[GFN1-xTB (tight binding)] 21R-SiC, +1% isotropic strain within the (0001) plane: hole effective mass mh* harmonically averaged over directions = 0.884 m0, energy difference ΔE with respect to the unstrained lattice = 3.407 meV/atom, mean in-plane stress (negative in compression) = 4.760 GPa; vs experiment: unstrained SiC (α, P63mc): hole mass = 1 m_e (weighted average)
[PBEsol] Al2ScYN4 [Pmm2, No. 25], uniaxial ε_[100] = -4.5%, ε⊥ = 0: hole effective mass mh* harmonically averaged over directions = 0.411 m0, energy difference ΔE with respect to the unstrained lattice = 34.71 meV/atom, axial stress under uniaxial loading (tensile positive) = -24.01 GPa
[PBE] Hf2PbCaO6 [P4/mmm, No. 123] (remark: doubtful): hole effective mass mh* harmonically averaged over directions = 1.868 m0
[PBE] cubic perovskite AlLaO3, uniaxial [110] strain of -3% (remark: doubtful): hole effective mass mh* harmonically averaged over directions = 0.928 m0
[PBEsol] Bi3Ba4NaO [I4/mcm, No. 140], uniaxial [001] strain of +1% (remark: doubtful: the gap is so narrow that the bands may be inverted): hole effective mass mh* harmonically averaged over directions = 0.563 m0
[PBEsol] calcite-type SrCO3 [R-3c, No. 167]: hole effective mass mh* harmonically averaged over directions = 2.460 m0
[LDA] GeSi5C6 [P3m1, No. 156]: hole effective mass mh* harmonically averaged over directions = 0.609 m0
[r²SCAN+D4] hexagonal La2O3 [P-3m1, No. 164], +1.5% isotropic strain within the (10-10) plane (remark: doubtful): hole effective mass mh* harmonically averaged over directions = 1.567 m0
[MS2] Lu2Si2O7 [Fd-3m, No. 227], uniaxial ε_[110] = +1%, ε⊥ = 0 (remark: doubtful): hole effective mass mh* harmonically averaged over directions = 1.333 m0
[PBEsol+U] MnSbO3 [C2/c, No. 15], FM (remark: doubtful: the gap is so narrow that the bands may be inverted): hole effective mass mh* harmonically averaged over directions = 0.796 m0
[r2SCAN] InScY6N8 [C2/m, No. 12], uniaxial ε_[100] = +4.5%, ε⊥ = 0: hole effective mass mh* harmonically averaged over directions = 0.527 m0, axial stress under uniaxial loading (tensile positive) = 14.79 GPa
[PBE] Sn2PbSrO6 [I-42m, No. 121]: hole effective mass mh* harmonically averaged over directions = 1.512 m0
[PBE] LaScO3 [P3m1]: hole effective mass mh* harmonically averaged over directions = 1.911 m0
[PBE] Al2In3As4P [R3m, No. 160] (remark: doubtful: the gap is so narrow that the bands may be inverted): hole effective mass mh* harmonically averaged over directions = 0.073 m0
[PBE] NaHZnP2O7 [P-1, No. 2], uniaxial [100] strain of -3% (remark: doubtful): hole effective mass mh* harmonically averaged over directions = 2.968 m0
[PBE+D3(BJ)] MgCsF3 [Pm-3m, No. 221]: hole effective mass mh* harmonically averaged over directions = 1.348 m0
[PBE] Ge2NI [Pmn21, No. 31]: hole effective mass mh* harmonically averaged over directions = 0.361 m0
[r²SCAN+D3(BJ)-ATM] In6PAs5 [P3m1, No. 156] (remark: doubtful: the gap is so narrow that the bands may be inverted): hole effective mass mh* harmonically averaged over directions = 0.056 m0
[revPBE] SnS2 [I-42d, No. 122], [001], [110] shear strain component = +2.4%: hole effective mass mh* harmonically averaged over directions = 0.502 m0
[LDA (VWN)] alpha-AlLiO2 [R-3m, No. 166]: hole effective mass mh* harmonically averaged over directions = 1.759 m0
[PBEsol+D3] GaIn3H12 [R-3m, No. 166]: hole effective mass mh* harmonically averaged over directions = 0.357 m0
[r2SCAN] Ti3SrBa2O9 [Cmmm, No. 65], uniaxial [100] strain of +1.2% (remark: doubtful): hole effective mass mh* harmonically averaged over directions = 1.202 m0
[PBE] AlSc2N3 [Immm, No. 71], biaxially strained by +1% in the (001) plane, cell otherwise fixed: hole effective mass mh* harmonically averaged over directions = 0.408 m0
[LDA] GeSiO4 [F-43m] (remark: doubtful): hole effective mass mh* harmonically averaged over directions = 1.527 m0